## LiMnVO4 (space group Cmcm), at 300 K
r2SCAN+U results
50% thermal conductivity accumulation frequency: 79 cm^-1
90% thermal conductivity accumulation frequency: 173 cm^-1